Computed values

r2SCAN molecular dynamics gives the Al primary knock-on atom (PKA) in cubic AlAs (F-43m) (10.9 eV transferred to an atom coordinated to 4 As, single event, 144 atoms per cell, 0 K, initial momentum along [0.27 -0.77 1], 48° off the direction to a bonded atom, Al lying 3.9 Å downrange at a lateral offset of 1.0 Å) a time of the highest potential energy of 142.1 fs, a distance of the struck atom from its site (at the highest potential energy) of 4.99 Å, a closest Al-Al approach in the cell of 2.35 Å, a closest Al-As approach in the cell of 1.99 Å and a closest As-As approach in the cell of 3.13 Å.